DFT results

At the r²SCANh level, zircon (ZrSiO₄) shows a calculated band gap of 6.22 eV. In the lab, it shows a band gap of 6.5 eV (body-centred tetragonal, approximate).
At the r²SCAN+rVV10 level, Sr₃ErRhO₆ in R3̄c shows a formation energy from the elements of -2.92 eV/atom.
According to r²SCAN, the UNiAs₂ (102) surface in P4/nmm has an electron work function of 3.77 eV.
According to r²SCAN+rVV10, with independent particles, Nb₃AsTe₃ in P6₃/m has an extinction coefficient κ of the film at a wavelength of 248 nm of 2.20 and an index of refraction of the film at 248 nm of 2.43.